DFT results

formula, symmetry, system, theory, remark, "near-Fermi-level density of states (DOS, window half-width ≈ 0.2 eV) [states/eV per atom]"
Nb3In, Pm-3n, at 6 GPa, HISS, "doubtful: differences from other cells or methods may come from unequal k-meshes, smearings or other settings", 1.161
Sc2RuCd2, I4/mmm, on the lattice of Sc2RuZn2, DFT (PBEsol), -, 0.412